Calculations on Ge on Si's site near the interface of SiO2 on Si(001) (model 3) (layer: amorphous SiO2, distance from interface 2: 1.6 Å, bonded atoms: 4 O) with DFT-r2SCAN (remark: one site in one model; shallow levels aren't counted) yield a Fermi-level-independent charge state within the band gap of Si of 0.00 e.